Calculated properties

We ran r2SCAN on HSE06 geometries on Si on N's site in wurtzite AlN in P63mc (charge +2, spin 3/2, about C3v symmetry, nucleus: Al with 4 N at 1.86 to 2.11 Å, 1 Si at 2.42 Å and 3 Al at 2.61 Å, 2.42 Å from the atom with the most spin) (remark: the isotropic part lacks core polarization) and found that its isotropic ²⁷Al hyperfine coupling a is -12.8 MHz and its axial ²⁷Al hyperfine coupling b (A∥ = a + 2b) is 2.85 MHz.
We ran r²SCAN on cubic AlNi in Pm-3m (uniaxial tension along [100] superimposed on a constant hydrostatic pressure of 8 GPa, other stress components relaxed, stress and strain relative to the hydrostatic state) (remark: past the first instability in r2SCAN) and found that its transverse strain (perpendicular to the load and to [010], at 70% tensile strain) is -12.7 %.
We ran RPBE//rev-vdW-DF2 on MoH2 adsorbed on Si-terminated tetragonal MoSi2(112) (remark: the same calculation in rev-vdW-DF2 missed its lab check) and found that its formation energy (against Mo(s) and H2(g)) is -0.17 eV.
We ran r2SCAN+rVV10 on an F atom (in C2F3O2; bonded to C, and to Zr of the surface) of reacted CF3COOH (split into C2F3O2 (on Zr) and H (on O)) on monoclinic ZrO2(-111) hydroxylated to 4.5 bridged OH groups/nm² (surface coverage 0.75 nm⁻²) (remark: other products may be lower) and found that its bond length F-C is 1.38 Å, its bond length F-Zr (to the surface) is 2.59 Å and its height above the adsorbate-free surface's top heavy atom is 0.9 Å.
When a neutral Bi atom on Si's site in H-terminated Si(111) (surface supercell of 1.15 nm²) is calculated with r2SCAN+rVV10, the mean length of the Bi atom's bonds to the host (in the top atomic layer) is 2.62 Å, the mean length of the Bi atom's bonds to the host (in the second atomic layer) is 2.63 Å, the mean length of the Bi atom's bonds to the host (in the third atomic layer) is 2.64 Å, the mean length of the Bi atom's bonds to the host (in the fourth atomic layer) is 2.62 Å, the mean length of the Bi atom's bonds to the host (in the eighth atomic layer) is 2.62 Å and the mean length of the Bi atom's bonds to the host (in the top atomic layer, without that site's H) is 2.66 Å.
We ran r2SCAN+rVV10 on Ru(EtCp)2 adsorbed on bare Ru(0001) (0.99 intact molecules per nm²) (remark: this method missed its lab check; at best metastable, as a reacted form is lower in r2SCAN+rVV10) and found that its adsorption energy (negative if bound) is -1.70 eV.
When gaseous TiCpH⁻ (anion of: (cyclopentadienyl)hydridotitanium) is calculated with ωB97M-V//ωB97X-D3(BJ) (remark: a ground state's spin is unsure; more diffuse functions might bind the anion more), the ground-state spin multiplicity is 4.
When the gas-phase reaction e + Zn(SH)2 → SH⁺ + Zn(SH) + 2e is calculated with ωB97M-V//ωB97X-D3(BJ) (remark: not checked against measurements), the thermochemical threshold energy at 0 K is 13.98 eV.
When the aqueous oxidation of the Si-Si bond of Si(SiH3)(OH)2-SiH3 (a cluster model of silicon) by H2O2 with HCl (3 further explicit waters, etchant at 1 mol/L, its parts already together, multistep oxidation) is calculated with PBE0-D3(BJ)/SMD//B3LYP-D4 (remark: this method missed its lab check), the Gibbs energy of the reactant complex relative to the separated reactants (25 °C) is 5.5 kJ/mol, the Gibbs energy of the intermediate relative to the separated reactants (adduct, 25 °C) is 58.3 kJ/mol, the Gibbs energy of the second transition state relative to the separated reactants (Si-O forms, Si-Si breaks, O-O breaks and H transfer, 25 °C) is 72.9 kJ/mol and the Gibbs energy of the product complex relative to the separated reactants (25 °C) is -521.3 kJ/mol.
When a surface N atom (bonded to 3 H and Si; donating an H bond to Cl, donating an H bond to N; level with the adsorbate-free surface's top heavy atom) beside intact adsorbed TaCl5 on β-Si3N4(0001) with 6.0 NH2 and 6.0 NH per nm² (coverage 0.67 per nm²) is calculated with HSE06 ΔSCF on r2SCAN+rVV10 geometries (remark: its lab check passed, but had no case like this; a bond of the surface opens), the core-level N 1s binding energy (from the vacuum level of the adsorbate-free surface, calibrated to one measured line) is 404.48 eV and the core-level N 1s binding-energy shift (relative to the substrate's own line) is 4.04 eV.
When a pair of neutral B and Sn atoms in vacuum (head-on impact, CM-frame energies, lowest electronic state obtained) is calculated with scalar-relativistic LDA (remark: not checked against measurements), the distance of closest approach (at 1000 eV) is 0.3982 Å and the distance of closest approach (at 3000 eV) is 0.2525 Å.
We ran harmonic transition-state theory on RPBE//rev-vdW-DF2 on the Al(CH3)2Cl* + RhCl(CO)2* → Al(CH3)2Cl2* + Rh(CO)2* step on the (110) surface of RhAl with mixed Al/Rh termination (remark: close to its periodic image, so may depend on the cell's size; only an estimate, as no saddle converged; further bonds break past the saddle) and found that its log10 of the forward rate constant in s⁻¹ (200 °C, per site at unit coverages) is 4.0, its log10 of the forward rate constant in s⁻¹ (300 °C, per site at unit coverages) is 5.5, its log10 of the forward rate constant in s⁻¹ (400 °C, per site at unit coverages) is 6.5 and its log10 of the backward rate constant in s⁻¹ (300 °C, per site at unit coverages) is -0.9.
When the band of the Si-O stretch of O bonded to two Si (mixed with the O-Si stretch of SiH3 bonded to O; one mode per cell) at the reacting site after the step O-H* + SiH3(NiPr2) → O-SiH3* + HNiPr2 on amorphous SiO2 with 4.1 OH per nm² (1.5 nm² cell) is calculated with rev-vdW-DF2 (remark: one small patch, and a learned potential made the glass; the product may have lower forms), the mean length of the stretching bonds is 1.622 Å.
We ran r2SCAN on r2SCAN+rVV10 geometries on reacted MeSH (split into CH3S (on Si) and H (on Si)) on clean Si(100)-p(2×2) surface with asymmetric dimers (surface coverage 0.85 nm⁻²) (remark: other products may be lower) and found that its shift of the vacuum level by the adsorbate (relative to the adsorbate-free surface) is -0.07 eV.
When Cl_{Ni} in orthorhombic Ni2Si in Pnma (Ni 4c site with nearest-neighbor Si at 2.29 Å) is calculated with r2SCAN + defect scattering theory (remark: not checked against measurements), the residual resistivity in the dilute limit (averaged over directions) is 38.8 μΩ cm per at.%, the residual resistivity in the dilute limit (along a) is 36.2 μΩ cm per at.%, the residual resistivity in the dilute limit (along b) is 35.9 μΩ cm per at.% and the residual resistivity in the dilute limit (along c) is 44.5 μΩ cm per at.%.
We ran HISS on the Ga_{Ge}–Va_{Ge} complex in diamond-cubic Ge (μ_tot(q = -1) = 0 μB, μ_tot(q = -2) = 1 μB) (remark: the spin is unsure; such barriers missed their lab check, and real ones can be far lower) and found that its classical capture barrier from the configuration-coordinate curves (electron capture at charge -1) is 0.44 eV and its Marcus capture barrier (electron capture at charge -1) is 0.73 eV.
When F_{i} in α-Al2O3 in R-3c is calculated with DD-RSH-CAM (remark: a lower state may be missing; the host's gap may be too wide; this method missed its lab check), the transition level above valence band (+2/+1) is 2.31 eV, the transition level below conduction band (+2/+1) is 7.67 eV, the transition level above valence band (+1/-1) is 4.07 eV and the transition level below conduction band (+1/-1) is 5.91 eV.
When the gas-phase dissociative electron attachment e⁻ + AsH(iPr) → AsH⁻ + iPr is calculated with B2GP-PLYP-D3(BJ)//ωB97X-D3(BJ) (remark: not checked against measurements), the thermochemical threshold energy at 0 K is 1.29 eV.
When an O atom (bonded to 3 In and 1 Zn at 1.93 to 2.33 Å) in amorphous InGaZnO4 of low density (4.75 g/cm³) (defect-free, quenched sample 5) is calculated with r2SCAN with semicore states (remark: such values missed their lab check; a learned potential made the glass), the quadrupole coupling C_Q of ¹⁷O is 1.27 MHz.
We ran ωB97X-D3(BJ) on gaseous SnMe3(CH2tBu) (name: trimethyl(neopentyl)tin) and found that its shortest Sn-C distance (center to ligand) is 2.137 Å, its longest Sn-C distance (center to ligand) is 2.146 Å, its smallest C-Sn-C angle is 107 degrees and its largest C-Sn-C angle is 115 degrees.
When an isolated Cu adatom on 1 ML pseudomorphic Co/Cu(100) is calculated with RPBE (remark: the same calculation in r2SCAN+rVV10 missed its lab check on metal adatoms; the added element's arrangement is assumed), the adsorption energy from the free atom (negative if bound) is -2.938 eV.
We ran r2SCAN-D4//ωB97X-D3(BJ) on the gas-phase ion-pair formation e⁻ + In(CH2tBu)Cl2 → InCl2⁻ + CH2tBu⁺ (rearranged) + e⁻ (remark: not checked against measurements) and found that its thermochemical threshold energy at 0 K is 5.65 eV.
When CH3C* on Si-terminated Mo3Si(110) is calculated with rev-vdW-DF2 (remark: this method missed its lab check), the formation energy (against CH4(g) and H2(g)) is 1.80 eV.
When Cr on Mo's site beside a vacancy of Te in free-standing monolayer 2H-MoTe2 is calculated with dielectric-dependent range-separated hybrid r2SCAN (remark: the defect holds the carrier little better than the perfect sheet does; such values missed their lab check), the transition level above valence band (-1/-2) is 1.70 eV, the transition level below conduction band (-1/-2) is 0.21 eV and the transition level relative to the vacuum level (-1/-2) is -3.70 eV.
We ran scalar-relativistic LDA on a pair of neutral La and Bi atoms in vacuum (zero of energy at infinitely separated atoms, lowest electronic state obtained) (remark: not checked against measurements) and found that its interaction energy (0.4 Å apart) is 9699.9 eV, its interaction energy (0.45 Å apart) is 6837.1 eV, its interaction energy (0.5 Å apart) is 4965.5 eV, its interaction energy (0.6 Å apart) is 2723.1 eV, its interaction energy (0.7 Å apart) is 1576.9 eV and its interaction energy (0.8 Å apart) is 965.0 eV.
We ran HSE06 (partly with r2SCAN force constants) + T-matrix and Boltzmann transport on Sb_{Si} in zinc-blende SiC (q = +1, defect density 1×10²⁰ cm⁻³, RTA at 300 K, without phonon-carrier scattering) (remark: the same calculation in r2SCAN missed its lab check on dopants that give free carriers; the defect's scattering is probably a little low; may not be converged in the phonon mesh; from a small supercell, whose images affect the defect strongly) and found that its phonon frequency (below which 50% of the heat is carried) is 2.7 THz and its phonon mean free path (below which 50% of the heat is carried) is 630 nm.
We ran RPBE on r2SCAN geometries on Nb on Au's site at the intrinsic stacking fault on (111) in cubic Au in Fm-3m (remark: not checked against measurements) and found that its segregation energy (on the site nearest the fault plane, negative if bound) is 0.079 eV and its segregation energy (on the lowest site near the fault, negative if bound) is 0.012 eV.
When an O atom (in C4MoO4; bonded to C; O-C 1.17 Å) of reacted Mo(CO)6 (split into C4MoO4 (on Rh) and 2 × CO (on Rh)) on bare Rh(111) (coverage 1.01 per nm²) is calculated with r2SCAN ΔSCF on r2SCAN+rVV10 geometries (remark: its lab check passed, but had no case like this; other products may be lower), the core-level O 1s binding energy (from the Fermi level, calibrated to one measured line) is 530.96 eV.
We ran PBE0-D3(BJ) on r2SCAN+rVV10 geometries on one N2 molecule in organosilicate glass (SiCOH) with CH3/Si = 1/3 (Si30C10O55H30 model) (lowest-energy site in one cell, centered 2.51 Å from the nearest atom of the pristine glass, shortest contact N–H 2.62 Å) (remark: not checked against measurements; the glass is a bond-switching model; a structure isn't fully relaxed) and found that its solution energy (from the free gas, negative if bound) is -0.23 eV.
When hexagonal Ti5Si3 in P63/mcm (Ti excess of 0.2 at.%) is calculated with RPBE + transition-state theory with r2SCAN vibrations (remark: the same calculation in r2SCAN missed its lab check on diffusion in compounds; a lower path may exist), the Arrhenius activation energy at 300 °C of the net-transport (not tracer) diffusivity of Si (in the basal plane) is 3.97 eV, the log10 of the net-transport (not tracer) diffusivity of Si in cm²/s at 100 °C (in the basal plane) is -56.6, the log10 of the net-transport (not tracer) diffusivity of Si in cm²/s at 300 °C (in the basal plane) is -37.8 and the log10 of the net-transport (not tracer) diffusivity of Si in cm²/s at 400 °C (in the basal plane) is -32.7.
When a Zn atom (bonded to 4 O at 1.92 to 2.06 Å) (the higher in coupling of 2 such) in amorphous multicomponent oxide with In, Ga and Zn cations in a mole ratio of 1:3:2 (melt-quench model no. 3, without defects) is calculated with r²SCAN (remark: such values missed their lab check; a learned potential made the glass), the quadrupole coupling C_Q of ⁶⁷Zn is 32.6 MHz and the field-gradient asymmetry η is 0.32.
We ran RPBE//rev-vdW-DF2 on Ni(CO)3 adsorbed on Ni/Si-terminated NiSi(111) precovered with 5.2 Si per nm² (1.16 nm² cell) (remark: the same calculation in rev-vdW-DF2 missed its lab check on clean surfaces; an adsorbed state may be short-lived) and found that its change in adsorption energy from the clean surface (positive if weaker) is 0.16 eV.